| formula | system | theory | remark | result |
|---|---|---|---|---|
| bare Cu(111) | F atom (bonded to 2 Cu of the surface) of intact adsorbed IF5, coverage 1.14 per nm² | RPBE ΔSCF on r2SCAN+rVV10 geometries | not checked against measurements; partly dissociated, with a bond stretched by over 18% | F 1s core-electron binding energy (CEBE) shift vs. isolated IF₅ (F attached to I, 1.89 Å from the adjacent heavy atom), with the work function of the surface without adsorbate added -5.03 eV |
| aqueous [MoOF3(OH)(H2O)] | distorted octahedral, singlet | ωB97M-V/SMD//B3LYP-D4 with no outer waters | - | HOMO energy level (E_HOMO) -12.228 eV; LUMO energy (may be a diffuse state) -1.544 eV; continuum-model energy of solvation -90.0 kJ/mol; dipole moment μ 8.76 D |